DFT results

CaFH2Rb in P4/mmm, no. 123, +1.6% uniaxial strain along [100] / GGA-PBEsol / mean atomic volume 17.9 Å^3/atom
Ni2AuGa intermetallic in P4/mmm, no. 123 / r2SCAN+rVV10 / mean atomic volume 12.8 Å^3/atom
Br2Cs2ORb2 in I4/mmm, no. 139 / optB88-vdW / mean atomic volume 36.8 Å^3/atom
ordered Sr0.5Ca0.5N2 in C2, no. 5 / HSE06 / mean atomic volume 14.2 Å^3/atom